DFT results

Calculations on SrPt2SnSb [P4/nmm] with r²SCAN yield a worst-axis ρ0λ of 23.2 ×10⁻¹⁶ Ω m².